Calculated properties

| Compound | Symmetry | Case | Method | Frequency below which heat is carried in 100 nm grains (50%) [cm-1] | Frequency below which heat is carried in 100 nm grains (90%) [cm-1] |
|---|---|---|---|---|---|
| cubic InSi23 | Pm-3n | temp. 300 K | DFT (r2SCAN) | 129 | 255 |
| rhombohedral BiCr3(BO3)4 | R32 | temp. 600 K | r²SCAN+U | 120 | 300 |
| trigonal YGaIrO6 | P-31c | temp. 600 K | DFT (r2SCAN) | 69 | 171 |
| ScIn(BO3)2 | R-3 | at 600 K | DFT (r2SCAN) | 110 | 285 |